Computed values

DFT (r2SCAN) gives Ti on the Si site (Ti_Si) in β-Si3N4 (charge 0) a Bader charge of N (mean over 4 atoms 1.9 Å from the defect's centre) of -2.06 e, a Bader charge of Si (mean over 3 atoms 3.0 Å from the defect's centre) of 3.09 e, a Bader charge of N (one atom 3.0 Å from the defect's centre) of -2.31 e, a Bader charge of Si (mean over 5 atoms 3.1 Å from the defect's centre) of 3.09 e, a Bader charge of N (one atom 3.2 Å from the defect's centre) of -2.31 e and a Bader charge of N (one atom 3.4 Å from the defect's centre) of -2.31 e.
r²SCAN on r²SCAN+rVV10 geometries gives an N atom (in C6H16MoN3; bonded to H and Mo; accepting an H bond from O) of the adsorbed product of the step O-Mo(NtBu)2(NMe2)* → O-Mo(NtBu)(NMe2)(NH)* + Me2C=CH2 (earlier: Mo(NtBu)2(NMe2)2 binds at O-H and loses NMe2 as HNMe2) on α-cristobalite SiO2(101) with 4.9 Q³ silanols/nm² (coverage 0.61 per nm²) (remark: the product may have lower forms) a Bader charge of N (ground state) of -1.18 e, a Bader charge of N (with the core hole, counting its charge) of -1.13 e and an adsorbate's gain of Bader electrons with the core hole (which overstates the charge transfer) of 0.19.
r²SCAN on r²SCAN+rVV10 geometries gives a surface N atom (bonded to H and Al, and to Hf of the adsorbate; accepting an H bond from N; level with the adsorbate-free surface's top heavy atom) beside the adsorbed product of the step N-H* + Hf(NEtMe)4 → N-Hf(NEtMe)3* + HNEtMe on NH2/H-terminated AlN(10-10) (one NH2 on each top-layer Al, one H on each top-layer N) (coverage 1.08 per nm²) (remark: the product may have lower forms) a Bader charge of N (ground state) of -1.75 e and a Bader charge of N (with the core hole, counting its charge) of -1.43 e.